r2SCAN predicts that Al₂CaP₄Sr₂ (C2/m) has a rms displacement at 298 K (Al, a) of 0.088 Å, a rms displacement at 298 K (Al, b) of 0.085 Å, a rms displacement at 298 K (Al, c) of 0.096 Å, a rms displacement at 298 K (P, a) of 0.092 Å, a rms displacement at 298 K (P, b) of 0.087 Å and a rms displacement at 298 K (P, c) of 0.090 Å. r2SCAN gives CuMgP₂Y (P3m1) a rms displacement at 298 K (P, c) of 0.091 Å and a rms displacement at 298 K (P, perpendicular to c) of 0.076 Å. r2SCAN+rVV10 predicts that In₂S₂Se (I4₁md) has a rms displacement at 298 K (In, c) of 0.148 Å, a rms displacement at 298 K (In, perpendicular to c) of 0.149 Å, a rms displacement at 298 K (Se, c) of 0.152 Å, a rms displacement at 298 K (Se, perpendicular to c) of 0.216 Å, a rms displacement at 298 K (S, c) of 0.144 Å and a rms displacement at 298 K (S, perpendicular to c) of 0.144 Å. r2SCAN gives CaO₁₂Sn₄Sr₃ (Pm) a rms displacement at 298 K (Sr, a) of 0.078 Å, a rms displacement at 298 K (Sr, b) of 0.077 Å, a rms displacement at 298 K (Sr, c) of 0.081 Å, a rms displacement at 298 K (Ca, a) of 0.089 Å, a rms displacement at 298 K (Ca, b) of 0.102 Å and a rms displacement at 298 K (Ca, c) of 0.087 Å.